Simulation summary

dissociation of adsorbed Hacac into adsorbed acac and H on Ru(10-15), Hacac: acetylacetone (enol), acac: acetylacetonate
functional: optB88-vdW//rev-vdW-DF2
remark: the same calculation in rev-vdW-DF2 missed its lab check
activation energy from the adsorbed reactant: 0.66 eV
transition-state energy referenced to the vapor-phase reactant: -1.77 eV

MoN(CO)2* dissociation to Mo(CO)2* + N* at the (110) surface of molybdenum
functional: r2SCAN+rVV10//rev-vdW-DF2
remark: the same calculation in rev-vdW-DF2 missed its lab check
activation energy from the adsorbed reactant: 0.70 eV